First-principles data

Formula & Space group & System & Theory & Remark & Result \\
\hline
scandium tungsten oxide (Sc$_{6}$WO$_{12}$) & R-3, rhombohedral & - & DSH & - & calculated electronic band gap 5.48 eV \\
VHfCN & R3m, rhombohedral & -0.75% uniaxial strain parallel to [1-100] & DFT-r2SCAN & - & mean transverse normal strain 0.170 % \\
Pb2ScTaO6 & P4/mmm & - & mBJ & doubtful & electron effective mass 0.57 m0 \\
KGaGeO$_{4}$ & I-4, tetragonal & - & PBEsol+D3 & - & electron effective mass 0.44 m0 \\
Cs2SnCl2At2 & I4/mmm & at 0.5 GPa & DFT-HSE06 & - & electron effective mass 0.28 m0 \\
Ga$_{2}$In$_{4}$AsSb$_{5}$ & Pmm2, orthorhombic & - & MACE-MPA-0 (machine-learned potential) & - & formation energy per atom -0.14 eV atom⁻¹ \\
strontium lead tin telluride (SrPb$_{2}$SnTe$_{4}$) & P4/mmm, tetragonal & - & DFT-r2SCAN & - & hole eff. mass (directional harmonic avg.) 0.174 m0 \\
calcium manganese oxide (CaMnO$_{2}$) & P4/mmm, tetragonal & ↑↑↓↓ & DFT-HSE06 & - & total magnetic moment per atom 0.00 μB per atom \\
ordered Au$_{2}$Si$_{0.25}$Ge$_{0.75}$S$_{3}$ & P1, triclinic & fixed Ag$_{8}$SiGe$_{3}$S$_{12}$ cell & DFT-HSE06 & - & calculated minimum vertical band gap 2.402 eV \\
zirconium boride (Zr$_{3}$B$_{4}$) & Immm, orthorhombic & - & DFT-r2SCAN & - & unit-cell parameter a 3.211 Å; b 3.554 Å; lattice parameter c 14.89 Å; theoretical density 6.195 g cm⁻³; average nearest-neighbor distance 2.149 Å \\
palladium nickel indium antimonide (PdNi$_{2}$InSb) & P3m1, trigonal & under biaxial strain of +3% in the (0001) plane, other dimensions fixed & PBEsol+DMFT & - & calculated electronic band gap 0.00 eV \\
Cd3Be2Se5 & Imm2 & - & DFT-PBEsol & without LO-TO splitting & highest optical phonon frequency at Γ 498 1/cm \\
thallium selenide (Tl$_{2}$Se) & P-3m1, trigonal & - & DFT-HSE06 & - & volume 34.9 Å³ per atom \\
ordered Hf$_{0.5}$Ti$_{0.5}$Au$_{4}$Zn$_{3}$ & Cmmm, orthorhombic & +2.4% uniaxial strain parallel to [100] & DFT-PBEsol & - & volume 16.0 Å³ per atom \\
NbCo$_{6}$Ti$_{5}$ intermetallic & Cmmm, orthorhombic & - & DFT-r2SCAN & - & D(E) averaged from about 0.4 eV below to about 0.4 eV above E$_{F}$ 0.661 states/eV per atom; near-E$_{F}$ spin polarization 66.99 %; highest spin moment of any atom 1.454 Bohr magnetons \\
lead mercury telluride (Pb$_{3}$HgTe$_{4}$) & P1, triclinic & P1-ordered, unlike-pair fraction 46% & GFN1-xTB (tight binding) & doubtful & volume 29.5 Å³ per atom \\
MgY$_{2}$Ni$_{9}$ intermetallic & R3m, rhombohedral & under biaxial strain of -1.5% in the (10-10) plane & DFT-PBEsol & - & lattice parameter c 23.32 Å; theoretical density 7.698 g cm⁻³; average nearest-neighbor distance 2.474 Å; shortest Ni–neighbor distance in the first coordination shell 2.364 Å; longest Ni–neighbour distance in the first coordination sphere 2.452 Å; lattice strain Δd/d$_{0}$ of the (10-10) planes 1.404 % \\
Pd$_{4}$CuIn intermetallic & F-43m, cubic & - & DFT-HSE06 & - & calculated electronic band gap 0.00 eV \\
RbKOsO$_{2}$F$_{4}$ & Cm, monoclinic & at p = 8 GPa & DFT-PBEsol & - & calculated minimum vertical band gap 1.140 eV \\
chalcopyrite CdSnAs2 & I-42d & +2% uniaxial strain along [100] & optPBE-vdW & - & total energy per atom referenced to zero strain 1.356 meV atom⁻¹; uniaxial tensile stress (negative in compression) 0.776 GPa \\
V$_{2}$NbCu$_{3}$ intermetallic & P4/mmm, tetragonal & - & DFT-r2SCAN & - & D(E) averaged from about 0.2 eV below to about 0.2 eV above E$_{F}$ 0.942 states/eV per atom; Hill-averaged shear modulus G$_{H}$ 64.69 GPa; Hill Young's modulus E$_{H}$ 173.3 GPa; C11 271.7 GPa; C12 115.6 GPa; C13 147.6 GPa \\
K3AsP2 & C2/c & - & DFT-PBEsol & - & volume 32.1 Å³ per atom \\
COSe & R3m, rhombohedral & - & HSE06+BSE & - & E$_{B}$ of the lowest-lying direct exciton 3.560 eV; E$_{X}$ (lowest bright state) 4.077 eV \\
TaPt$_{6}$Pb intermetallic & Amm2, orthorhombic & under biaxial strain of +0.5% in the (100) plane & DFT-r2SCAN & - & D(E) averaged from about 0.4 eV below to about 0.4 eV above E$_{F}$ 0.494 states/eV per atom; total energy per atom referenced to zero strain 0.542 meV atom⁻¹; average in-plane stress (tensile positive) 1.078 GPa \\